Calculations on triclinic Li4Mn3Fe3Sb2O16 in P1 with r2SCAN+U yield a bulk modulus B of 145 GPa.